{"compound": "Sm2O3", "space_group": "Cmc21", "method": "the free ion's multiplets", "effective paramagnetic moment μ_eff of the isolated f-electron ion at 300 K [μB]": 1.6}
{"compound": "NpAu2In", "space_group": "Fm-3m, cubic", "method": "the free ion's multiplets", "effective paramagnetic moment μ_eff of the isolated f-electron ion at 300 K [μB]": 2.9}
{"compound": "UCoSb2", "space_group": "P4/nmm, tetragonal", "method": "the free ion's multiplets", "effective paramagnetic moment μ_eff of the isolated f-electron ion at 300 K [μB]": 3.8}
{"compound": "rhombohedral holmium oxyfluoride", "method": "the free ion's multiplets", "effective paramagnetic moment μ_eff of the isolated f-electron ion at 300 K [μB]": 10.5}
{"compound": "CeZrSb", "space_group": "P4/nmm, tetragonal", "method": "the free ion's multiplets", "effective paramagnetic moment μ_eff of the isolated f-electron ion at 300 K [μB]": 2.6}
{"compound": "GdSI", "space_group": "Pmmn, orthorhombic", "method": "the free ion's multiplets", "effective paramagnetic moment μ_eff of the isolated f-electron ion at 300 K [μB]": 7.9}
{"compound": "EuF3", "space_group": "P63/mmc", "method": "the free ion's multiplets", "effective paramagnetic moment μ_eff of the isolated f-electron ion at 300 K [μB]": 3.1}
{"compound": "Cs2EuBr4", "space_group": "I4/mmm, tetragonal", "method": "the free ion's multiplets", "effective paramagnetic moment μ_eff of the isolated f-electron ion at 300 K [μB]": 7.9}
{"compound": "CeNiSn", "space_group": "Pnma, orthorhombic", "method": "the free ion's multiplets", "effective paramagnetic moment μ_eff of the isolated f-electron ion at 300 K [μB]": 2.6}
{"compound": "Cs2YbI2Br2", "space_group": "I4/mmm, tetragonal", "method": "the free ion's multiplets", "effective paramagnetic moment μ_eff of the isolated f-electron ion at 300 K [μB]": 0.00}
{"compound": "α-LiErO2", "method": "the free ion's multiplets", "effective paramagnetic moment μ_eff of the isolated f-electron ion at 300 K [μB]": 9.6}